DFT results

Calculations on Ba4SrHf5O15 in R-3m with G0W0 with spin-orbit coupling yield a theoretical band-gap energy of 5.7 eV.
Calculations on Sr2V3O9 in Cc with derived from displacements and Berry phases for the dielectric response (r²SCAN+U) yield a mean wavenumber of the polar vibrational modes of 131 1/cm.
Calculations on AlB2-type MnB2 in P6/mmm, No. 191 with r2SCAN meta-GGA yield a rigidity modulus of 166 GPa and a Young's modulus E of 388 GPa.
With HSE06 with independent particles, we obtain for tetragonal Ga2GeTe in P-4m2, No. 115 (wavelength: 248) an optical absorption coefficient at 248 nm (HSE06 bands) of 148.88 per μm and an electronic contribution to the relative permittivity from HSE06 bands at the independent-particle level of 11.46.
With r²SCAN with the coupling to phonons, we obtain for Ti2SiN in P63/mmc a Sommerfeld constant γ from r2SCAN of 3.71 mJ/(mol K²).
With Boltzmann equation in the hybrid HSE06, we obtain for tetragonal AgCuHgGeTe4 in I-4, No. 82 (temperature: 300) an average lattice thermal conductivity at 300 K from the Boltzmann transport equation (HSE06) of 1.51 W/m·K, a lowest directional lattice thermal conductivity at 300 K from the Boltzmann transport equation with HSE06 of 1.47 W/m·K, a HSE06 Boltzmann-transport lattice thermal conductivity anisotropy (highest/lowest direction) at 300 K of 1.05, an average phonon linewidth as a percentage of frequency at 300 K from a BTE calculation at the HSE06 level of 4.20 % and a wave-like tunneling fraction of κL at 300 K from the Boltzmann transport equation with HSE06 of 5.00 %.
With Slack's formula on r²SCAN+rVV10's elastic constants, we obtain for tetragonal CuGa2AsTe2 in I-4m2, No. 119 a Slack-model lattice thermal conductivity κL at 300 K of 5.7 W/m·K.
With r2SCAN meta-GGA, we obtain for hexagonal Ru7B3 in P63mc, No. 186 a B0 of 313 GPa.
With r2SCAN meta-GGA, we obtain for orthorhombic La2GeAs in Cmcm, No. 63 a density of 6.13 g/cc, a decomposition energy (negative if stable) of 19 meV per atom, a cohesive energy per atom of 5.02 eV per atom and a N(EF) of 0.42 per eV per atom.
With perturbation theory (r²SCAN), we obtain for monoclinic Ag2CdGeTe4 in Pc, No. 7 (temperature: 600, bands: hse06, carriers: holes, doping: 19) an electronic dielectric constant supplied to AMSET of 10.3.
With HSE06 hybrid DFT, we obtain for tetragonal WMo2O6 in P42/mnm, No. 136 a net magnetic moment μ of 0.0 μB per atom.
With r²SCAN, for the best-conducting or the mean polarisation, we obtain for LaC in I4/mmm (remark: above a zero of ε1 at 3.33 eV that is too damped to count) a ħω_p of the lowest plasmon (most conductive polarisation or polarisation average) of 11.59 eV.